Computed values

| Crystal | Space group | Method | Mean Ru-site bond distance (CN = 13) [Å] |
|---|---|---|---|
| RuCuAl2 | Cm | DFT-PBEsol | 2.722 |